4H-SiC, doped with 10^18.1 cm⁻³ Al, grown at 1600 °C with anion share 1 and 10^−4 bar of hydrogen, annealed at 1600 °C was studied in our DFT code (r2SCAN) (remark: hydrogen from H2 or its compound with the anion, whichever gives it the lower chemical potential; an upper limit), where its log10 of the number of compensating elementary charges per cm³ equals 12. WSe2 with 10^20.64 tantalum dopant atoms per cubic centimetre, synthesized at 1000 °C with the anion share set to 0.6 was studied in VASP (PBEsol with hybrid band edges) (remark: an upper limit), where its log10 of the number of compensating elementary charges per cm³ equals 12. Within VASP (PBEsol), a crystal of CuGaO2 grown at anion share 0.3, copper share 1 and a temperature of 1100 °C, with magnesium doping of 10^20.5 per cm³ is found to have a log10 of the number of compensating elementary charges per cm³ of 15.93. WS2 with 10^15.7 niobium dopant atoms per cubic centimetre, synthesized at 775 °C with the anion share set to 0.6 was studied in VASP (PBEsol with hybrid band edges) (remark: an upper limit), where its log10 of the number of compensating elementary charges per cm³ equals 12. Within VASP (PBEsol with hybrid band edges), BAs with 10^19 beryllium dopant atoms per cubic centimetre, synthesized at 900 °C with the anion share set to 1 (remark: an upper limit) is found to have a log10 of the number of compensating elementary charges per cm³ of 12.